Computed values

- gaseous BCl2SiCl3: ωB97X-D3(BJ) dipole moment μ 0.88 D
- gaseous HfMeF, name: fluoro(methyl)hafnium: ωB97M-V without VV10//ωB97X-D3(BJ) (remark: the spin-orbit correction may lower a closed shell slightly too much) μ 1.51 D
- gaseous RuH(EtCp): ωB97X-D3(BJ) dipole moment μ 2.00 D
- gaseous TiF2Cl2: PBE0-D3(BJ) electric dipole moment 0.23 D, ε<sub>HOMO</sub> -9.86 eV, theoretical HOMO-LUMO energy gap 6.33 eV, zero-point energy (ZPE) 20.2 kJ/mol, molar entropy under standard conditions of pressure, 298 K 344 J/(mol K), harmonic frequency of the mode with the highest IR intensity 803 cm^-1
- an isolated pair of neutral Ca and Y atoms, lowest electronic state found, positive if the Y end is positive: scalar-relativistic r2SCAN dipole moment at a separation of 0.25 Å 2.71 D, dipole moment at a separation of 0.3 Å 2.11 D, dipole moment at a separation of 0.35 Å 1.95 D, dipole moment at a separation of 0.4 Å 1.74 D, dipole moment at a separation of 0.45 Å 1.56 D, dipole moment at a separation of 0.5 Å 1.50 D
- gaseous MoO((CH3)3CNH)Cl3: ωB97X-D3(BJ) dipole moment μ 6.51 D
- Be + Pd system (two neutral atoms in free space), most stable electronic state found, plus sign indicates excess positive charge on the Pd side: scalar-relativistic r2SCAN dipole moment at a separation of 1.5 Å 0.92 D, dipole moment at a separation of 1.6 Å 0.85 D
- gaseous SiH2FI: ωB97X-D3(BJ) dipole moment μ 1.24 D